First-principles data

According to r2SCAN meta-GGA, Tl2GeBr2F2 in I4/mmm, tetragonal has a density of states effective mass for electrons of 2.1 m_0, an effective conduction band density of states (300 K) of 7.6e+19 per cm³, an energy separation between the two lowest conduction bands of 0.70 eV, a mh* of 0.67 m_0, a density of states effective mass of holes of 1.5 m_0 and an effective density of states in the valence band at 300 K of 4.4e+19 per cm³. According to r2SCAN+U, CuFe5O8 in F-43m, cubic has a density of states effective mass for electrons of 1.7 m_0, an effective conduction band density of states (300 K) of 5.8e+19 per cm³, an E(next same-spin CB) − E(lowest CB) of 0.00 eV, an energy distance to the bottom of the conduction band of opposite spin of 0.52 eV, a mh* of 3.2 m_0 and a density of states effective mass of holes of 5.1 m_0. At the r2SCAN+U level, Li2Mn3GeO8 in C2/m, monoclinic shows a density of states effective mass for electrons of 0.91 m_0, an effective conduction band density of states (300 K) of 2.2e+19 per cm³, an E(next same-spin CB) − E(lowest CB) of 0.45 eV, an energy distance to the bottom of the conduction band of opposite spin of 0.42 eV, a mh* of 2.4 m_0 and a density of states effective mass of holes of 4.2 m_0. According to r2SCAN+rVV10, C7H10N6O8 in C2/c, monoclinic has a density of states effective mass for electrons of 6.2 m_0, an effective conduction band density of states (300 K) of 3.9e+20 per cm³, an energy separation between the two lowest conduction bands of 0.15 eV, a mh* of 7.0 m_0, a density of states effective mass of holes of 8.0 m_0 and an effective density of states in the valence band at 300 K of 5.6e+20 per cm³. At the r2SCAN+rVV10 level, K2LiInAs2 in Cmce, orthorhombic shows a density of states effective mass for electrons of 0.17 m_0, an effective conduction band density of states (300 K) of 1.7e+18 per cm³, an energy separation between the two lowest conduction bands of 0.41 eV, a mh* of 0.78 m_0, a density of states effective mass of holes of 1.6 m_0 and an effective density of states in the valence band at 300 K of 5.2e+19 per cm³. At the r2SCAN+U+rVV10 level, CsFeI3 in C2/c, monoclinic shows a density of states effective mass for electrons of 4.6 m_0, an effective conduction band density of states (300 K) of 2.5e+20 per cm³, an E(next same-spin CB) − E(lowest CB) of 0.00 eV, a mh* of 1.8 m_0, a density of states effective mass of holes of 2.8 m_0 and an effective density of states in the valence band at 300 K of 1.2e+20 per cm³. According to r2SCAN+rVV10, C12H12F6N4Si in P-1, triclinic has a density of states effective mass for electrons of 3.3 m_0, an effective conduction band density of states (300 K) of 1.5e+20 per cm³, an energy separation between the two lowest conduction bands of 0.69 eV, a mh* of 7.7 m_0, a density of states effective mass of holes of 10 m_0 and an effective density of states in the valence band at 300 K of 8.1e+20 per cm³. At the r2SCAN+rVV10 level, Cs2PdBr4Cl2 in I4/mmm, tetragonal shows a density of states effective mass for electrons of 1.0 m_0, an effective conduction band density of states (300 K) of 2.6e+19 per cm³, an energy separation between the two lowest conduction bands of 0.78 eV, a mh* of 1.2 m_0, a density of states effective mass of holes of 2.7 m_0 and an effective density of states in the valence band at 300 K of 1.1e+20 per cm³. At the r2SCAN+rVV10 level, bismuth selenoiodide (BiSeI) in Pnma, orthorhombic shows a density of states effective mass for electrons of 0.97 m_0, an effective conduction band density of states (300 K) of 2.4e+19 per cm³, an energy separation between the two lowest conduction bands of 0.00 eV, a mh* of 0.98 m_0, a density of states effective mass of holes of 3.0 m_0 and an effective density of states in the valence band at 300 K of 1.3e+20 per cm³. According to r2SCAN+rVV10, C8H14Cu2N6O5 in C2/c, monoclinic has a density of states effective mass for electrons of 18 m_0, an effective conduction band density of states (300 K) of 2e+21 per cm³, an E(next same-spin CB) − E(lowest CB) of 0.00 eV, a mh* of 32 m_0, a density of states effective mass of holes of 14 m_0 and an effective density of states in the valence band at 300 K of 1.4e+21 per cm³. At the r2SCAN+rVV10 level, Sr5Bi3H in I4/mcm, tetragonal shows a density of states effective mass for electrons of 1.4 m_0, an effective conduction band density of states (300 K) of 4.1e+19 per cm³, an energy separation between the two lowest conduction bands of 0.36 eV, a mh* of 0.68 m_0, a density of states effective mass of holes of 2.3 m_0 and an effective density of states in the valence band at 300 K of 8.7e+19 per cm³. At the r2SCAN meta-GGA level, K2SmMoO4(PO4) in Ibca, orthorhombic shows a density of states effective mass for electrons of 6.1 m_0, an effective conduction band density of states (300 K) of 3.8e+20 per cm³, an energy separation between the two lowest conduction bands of 0.00 eV, a mh* of 4.2 m_0, a density of states effective mass of holes of 5.5 m_0 and an effective density of states in the valence band at 300 K of 3.2e+20 per cm³.